HgTiO3 (R-3, #148) / r2SCAN+U+rVV10 / enthalpy of formation -2.12 eV per atom
Mg24CrV5O30 (P-1, #2) / r2SCAN+U / lowest optical phonon frequency ω_opt(Γ) 143 cm^-1 / highest Γ-point phonon frequency without LO–TO splitting 654 cm^-1